The recoil ejection of O from the surface of rearranged form of fluorinated β-Ga2O3(010), with terminal F and bridging F (kick 25° from the outward normal at a random open azimuth to the O atom, which has 3 O-Ga bonds to the surface and lies 1.75 Å below the highest atom, 1.37 nm² cell at 0 K, one trajectory after a recoil of 10.05 eV) was studied in r2SCAN molecular dynamics, where its restoring force on the oxygen atom at t = 5.84 fs equals 3.75 eV/Å, its restoring force on the oxygen atom at t = 11.61 fs equals 5.48 eV/Å, its restoring force on the oxygen atom at t = 19.47 fs equals 3.66 eV/Å, its restoring force on the oxygen atom at t = 30.79 fs equals 1.10 eV/Å, its restoring force on the oxygen atom at t = 42.23 fs equals 0.78 eV/Å and its restoring force on the oxygen atom at t = 58.51 fs equals 0.29 eV/Å.
The recoil ejection of O from the surface of bare tetragonal SrTiO3(001), SrO-ended (kick along the outward normal to the O atom, which has 1 O-Ti and 4 O-Sr bonds to the surface and is outermost, 1.21 nm² cell at 0 K, one trajectory after a recoil of 10.05 eV) was studied in r2SCAN molecular dynamics (remark: the fragment may still share charge with the slab where its flight was stopped), where its restoring force on the oxygen atom at t = 4.98 fs equals 2.76 eV/Å, its restoring force on the oxygen atom at t = 10.36 fs equals 3.07 eV/Å, its restoring force on the oxygen atom at t = 15.29 fs equals 2.97 eV/Å, its restoring force on the oxygen atom at t = 21.96 fs equals 2.21 eV/Å, its restoring force on the oxygen atom at t = 29.52 fs equals 1.36 eV/Å and its restoring force on the oxygen atom at t = 36.47 fs equals 1.16 eV/Å.
Within r2SCAN molecular dynamics, the recoil ejection of O from the surface of fluorinated monoclinic HfO<sub>2</sub>(-111) surface with 18.3 F atoms per nm² (O atom 2.94 Å below the topmost atom, with 4 O-Hf bonds to the surface, 18.95 eV recoil along the outward surface normal, 1.31 nm² cell, 0 K, single trajectory) is found to have a restoring force on the oxygen atom at t = 3.61 fs of 5.48 eV/Å, a restoring force on the oxygen atom at t = 7.53 fs of 10.58 eV/Å, a restoring force on the oxygen atom at t = 11.42 fs of 9.85 eV/Å, a restoring force on the oxygen atom at t = 17.45 fs of 5.05 eV/Å, a restoring force on the oxygen atom at t = 24.92 fs of 2.60 eV/Å and a restoring force on the oxygen atom at t = 35.44 fs of 1.69 eV/Å.